Cl-terminated Ge(100)-(2×1) (one Cl per dimer atom), recoil ejection of GeCl from the surface, whole-group kick to GeCl, θ = 50° from the outward normal, φ random over open azimuths, E_recoil = 10.4 eV, 3 Ge-Ge bonds to the surface, Ge 2.03 Å below the top atom, A = 1.28 nm², T = 0 K, one run by r²SCAN molecular dynamics → Δz(GeCl, t = 19.91 fs) 0.54 angstrom, Δz(GeCl, t = 40.08 fs) 1.03 angstrom, Δz(GeCl, t = 61.48 fs) 1.52 angstrom, Δz(GeCl, t = 84.84 fs) 2.05 angstrom, Δz(GeCl, t = 106.15 fs) 2.55 angstrom, Δz(GeCl, t = 126.77 fs) 3.02 angstrom